Computed values

With PET-OMAD-S+D3(BJ) (machine-learned potential), we obtain for the (11-20) surface plane of ordered Cd0.2Zn0.8S in R3m (3.8-Å-thick slab) a specific surface energy of 0.6 J m⁻².
Calculations on the (110) surface of HfZrO4 in I41/a (3.6 Å film) with GGA-PBE yield a specific surface energy of 0.8 J m⁻².
With GGA-PBEsol, we obtain for the (11-20) surface of NbP in P-6m2 (6.6 Å film) a specific surface energy of 2.6 J m⁻².
Calculations on the (100) surface plane of Sr4As2O in I4/mmm (9.7-Å-thick slab) with GGA-PBE yield a specific surface energy of 0.6 J m⁻².
Calculations on the (001) surface plane of HfSn in P2_13 (8.4-Å-thick slab) with PET-MAD-S 1.6 (machine-learned potential) yield a specific surface energy of 1.4 J m⁻².
With PET-OMAD-S+D3(BJ) (machine-learned potential), we obtain for the (110) surface plane of vacancy-ordered double perovskite caesium hexachloroplumbate(IV) (7.7-Å-thick slab) a specific surface energy of 0.2 J m⁻².
Calculations on the (111) surface of L12 Ni3Mn in Pm-3m (6.1 Å film) with PET-OMat-S (machine-learned potential) yield a specific surface energy of 2.1 J m⁻².
With optB88-vdW, we obtain for the (010) surface plane of Ni3P2Cl2 in C2/m (6.3-Å-thick slab) (remark: doubtful: it includes the strain energy of another functional's geometry) a specific surface energy of 0.7 J m⁻².
Calculations on the (11-20) surface of CuInO2 in P3m1 (5.2 Å film) with r²SCAN yield a specific surface energy of 0.8 J m⁻².
Calculations on the (100) surface plane of CsNa2BO3 in Pmmn (5.9-Å-thick slab) with SevenNet-l3i5+D3(BJ) (machine-learned potential) yield a specific surface energy of 0.6 J m⁻².
Calculations on the (10-10) surface plane of ordered Sc0.5In0.5N in R-3m (3.7-Å-thick slab) with WC (remark: doubtful: it includes the strain energy of another functional's geometry) yield a specific surface energy of 1.8 J m⁻².
Calculations on the (100) surface plane of MoRuGe2 in P2_1 (9.8-Å-thick slab) with r²SCAN (remark: doubtful: it includes the strain energy of another functional's geometry) yield a specific surface energy of 2.1 J m⁻².
Calculations on the (001) surface plane of NaCl-type strontium sulphide (12.0-Å-thick slab) with PET-OMAD-S (machine-learned potential) yield a specific surface energy of 0.4 J m⁻².
With GGA-PBE, we obtain for the (10-10) surface plane of CoAl2 in P-3m1 (4.8-Å-thick slab) a specific surface energy of 1.2 J m⁻².
With PET-OMat-S (machine-learned potential), we obtain for the (110) surface plane of ordered In0.8Al0.2N in C2/m (12.1-Å-thick slab) a specific surface energy of 1.5 J m⁻².
Calculations on the (100) surface plane of CaZrAl2Pb2 in I4mm (4.3-Å-thick slab) with GGA-PBEsol (remark: doubtful: it includes the strain energy of another functional's geometry) yield a specific surface energy of 1.0 J m⁻².
With SevenNet-l3i5 (machine-learned potential), we obtain for the (0001) surface of Ni9Al2Ge in P-3m1 (12.2 Å film) a specific surface energy of 1.9 J m⁻².
Calculations on the (110) surface of Ru2PtNi in Pmmm (4.3 Å film) with GGA-PBEsol yield a specific surface energy of 2.2 J m⁻².
Calculations on the (010) surface of TaNbAs2 in Imm2 (5.2 Å film) with PET-MAD-S 1.6 (machine-learned potential) yield a specific surface energy of 2.5 J m⁻².
With GGA-PBEsol, we obtain for the (001) surface of Hf2TaC3 in I4/mmm (6.8 Å film) a specific surface energy of 1.9 J m⁻².
With PW91, we obtain for the (010) surface plane of PtPdGeSi in Pmc2_1 (12.2-Å-thick slab) (remark: doubtful: it includes the strain energy of another functional's geometry) a specific surface energy of 1.4 J m⁻².
Calculations on the (100) surface plane of In2S2Se in C2 (9.9-Å-thick slab) with PBEsol+D3(BJ) (remark: doubtful: it includes the strain energy of another functional's geometry) yield a specific surface energy of 0.6 J m⁻².
With PET-MAD-S 1.6 (machine-learned potential), we obtain for the (10-10) surface plane of δ′-niobium mononitride (7.7-Å-thick slab) a specific surface energy of 2.3 J m⁻².
With GGA-PBEsol, we obtain for the (001) surface plane of PbF2 (lead difluoride) in P2_12_12_1 (12.1-Å-thick slab) a specific surface energy of 0.3 J m⁻².